Simulation summary

crystal	symmetry	system	theory	average C–O bond length over 2 bonds to the defect C [Å]
monoclinic HfO2	P21/c	C on O's site, charge +4, at a 3-fold site of O, C1 symmetry	RPBE at r2SCAN's lattice	1.323